Calculations on a La–Ta defect pair (La_Hf–Ta_Hf) in orthorhombic hafnium(IV) oxide in #29 with r2SCAN (remark: some electrons of La_Hf–Ta_Hf(-5) may be the host's own; La_Hf–Ta_Hf(-5) may not be converged; some electrons of Ta_Hf(-4) may be the host's own) yield a binding energy (positive if they attract) (La_Hf(-1) + Ta_Hf(-4) → La_Hf–Ta_Hf(-5)) of -0.19 eV.